Calculated properties

| compound | space group | system | method | volume [Å³ per atom] |
|---|---|---|---|---|
| AlInO₃ | R3m | (112̄0) in-plane biaxial strain of -2.4% | SevenNet-0+D3(BJ) (machine-learned potential) | 10.8 |